DFT results

Calculations on Sr₂Hg₄In₂BiSb [Cm] with LDA (VWN) yield a calculated E_gap of 0.00 eV.
Calculations on La₂MnIr₃P₄ [P4̄m2] with PBEsol+DMFT yield a long-time d-shell moment in the paramagnet (maximum over sites) of 1.624 μB and a largest instantaneous d-shell magnetic moment of 2.466 μB.
With HSE03, we obtain for Ta₂NbW₅Ge₂Si₁₄ [Amm2] (small pair separation) (remark: doubtful: it includes the strain energy of another functional's geometry) a pairwise interaction energy ΔE_int (positive = repulsive) of 0.032 eV.
With N12, we obtain for a neutral Cl monovacancy (VCl) (site 2 of 2) in Cs₂NiCl₅ [I4mm] (32-atom supercell) a total magnetization of the cell of 4.999 μB and a maximum spin magnetic moment on a single atom of 1.385 μB.
With HSEsol, we obtain for Zn₆SnO₈ [Fm3̄m] a calculated E_gap of 2.70 eV.
Calculations on a neutral Pt monovacancy (VPt) in Mg₃Pt₂PdGa₃ [P31m] (27-atom supercell) with rVV10 yield a DOS within ~0.4 eV of E_F of 0.342 states/eV per atom.
Calculations on chalcopyrite silver indium sulfide with HSE06 yield an a-axis length of 5.917 angstrom and a lattice parameter c of 11.35 angstrom. When it is measured, a = 5.828, c = 11.19 Å (chalcopyrite, 298 K, low-temperature form).
Calculations on a substitutional As impurity at the Se site (AsSe) (site 2 of 2) in Zn₆SSe₂Te₃ [Cm] (1 of 4 replaced) with HSE06 yield a calculated largest eigenvalue gap in the neighborhood of the Fermi level of 1.390 eV and a calculated ε(lowest unoccupied) − ε(highest occupied) of 0.000 eV.
With HSE06, we obtain for a substitutional Hg impurity at the Al site (HgAl) in Pt₂CuAl [P4/mmm] (1 of 8 replaced) a substitution energy of 2.67 eV.
With HSE06, we obtain for the (112̄0) surface plane of Fe₂CoNi₃ [P3̄m1] (thickness t = 3.7 Å) (remark: doubtful: the cells may be in different spin or electronic states, so their differences needn't come from the stated change) a work function φ of 3.94 eV.
With HSE06, we obtain for a substitutional Si impurity at the In site (SiIn) in Y₂Sc₃InN₆ [Pmmm] (1 of 4 replaced) a calculated largest eigenvalue gap in the neighborhood of the Fermi level of 1.567 eV and a calculated ε(lowest unoccupied) − ε(highest occupied) of 0.000 eV.
Calculations on the (100) surface plane of CaLa₄N₄ [I4/m] (thickness t = 8.2 Å) with r2SCAN yield a mean NN distance of 2.327 angstrom, a film thickness measured between the outermost atomic centers of 7.301 angstrom and a shortest nearest-neighbor distance of 2.202 angstrom.
With HISS, we obtain for the (101̄0) surface plane of Zr₆PdTe₂ [P6̄2m] (thickness t = 20.0 Å) a calculated E_gap of 0.00 eV.
Calculations on cubic Cs₂NaAlF₆ with PBEsol+D3 yield a calculated direct band gap of 6.689 eV.
With optPBE-vdW, we obtain for the (110) surface plane of TiNb₂As [I4̄] (thickness t = 14.4 Å) a DOS within ~0.2 eV of E_F of 0.922 states/eV per atom.
Calculations on Ga₃Al₃As₄Sb₂ [P3m1] with HSE06 yield a calculated largest eigenvalue gap in the neighborhood of the Fermi level of 0.594 eV and a calculated ε(lowest unoccupied) − ε(highest occupied) of 0.594 eV.
Calculations on the (110) surface of Ti4RuAg [P4/mmm] (4.2 Å film) with HSE06 (remark: doubtful: it includes the strain energy of another functional's geometry) yield a surface energy γ of 2.12 J/m2.
With PBEsol, we obtain for CsCu4Se3 [P4/mmm] a DOS within ~0.4 eV of E_F of 0.480 states/eV per atom.
With optB88-vdW, we obtain for the (101̄0) surface plane of Mg₃Y₃Au₂Ga [P6̄2m] (thickness t = 13.1 Å) a calculated E_gap of 0.00 eV.
With HISS, we obtain for AgCu₂MnSe₄ [I4̄2m] a maximum spin magnetic moment on a single atom of 3.899 μB.
Calculations on NbRh₂Zn [I4/mmm] with PBEsol yield a lowest ω_opt(Γ) (< 0 if imaginary) of 153.5 cm⁻¹.
Calculations on the (110) surface plane of Y₈FeGa₂ [C2/m] (thickness t = 9.5 Å) with HSE03 yield a DOS within ~0.2 eV of E_F of 0.973 states/eV per atom.
With PET-OMat-S (machine-learned potential), we obtain for niobium gallium carbide [R3̄m] a ΔH_f of -0.47 eV/atom.
With MS-PBEl, we obtain for the (110) surface of MgWRh2 [P4/mmm] (10.1 Å film) a work function φ of 4.36 eV.
Calculations on BaSrTiRuO₆ [F4̄3m] with PBEsol+SOC (remark: doubtful: it includes the strain energy of another functional's geometry) yield a mixing enthalpy with respect to Fm3̄m Sr₂TiRuO₆ and Fm3̄m Ba₂TiRuO₆ of 4.892 meV atom⁻¹.
Calculations on the (001) surface plane of lithium oxide [P4₂/mnm] (thickness t = 4.6 Å) with PBEsol yield a conduction band minimum below the vacuum level of 2.13 eV.
With HSE06, we obtain for MoPtPd [Imm2] (remark: doubtful: it includes the strain energy of another functional's geometry) a ΔH_f of -0.29 eV/atom.
With PBEsol, we obtain for a substitutional Ni impurity at the Au site (NiAu) (next to 7 In and 1 Sb) in Au₃In₄Sb₂ [P3m1] (1 of 12 replaced) a DOS within ~0.4 eV of E_F of 0.361 states/eV per atom.
With r2SCAN, we obtain for the (010) surface plane of Cs₂K₂OsO₄ [C2/m] (thickness t = 9.6 Å) a maximum spin magnetic moment on a single atom of 0.977 μB.
Calculations on the (110) surface plane of Hf₃Zr₂CN₄ [I4/mmm] (thickness t = 4.5 Å) with HSE06 yield a DOS within ~0.2 eV of E_F of 0.391 states/eV per atom.
With r²SCAN+SOC, we obtain for the (100) surface plane of YbNi₂Si₂ [I4/mmm] (thickness t = 7.8 Å) (remark: doubtful: it includes the strain energy of another functional's geometry) a surface energy γ of 1.76 J/m2.
With PBEsol, we obtain for Gd substituting for Nb in L12 NbRu3 [Pm-3m] (1 in 8) (remark: doubtful) a substitution energy of 1.49 eV.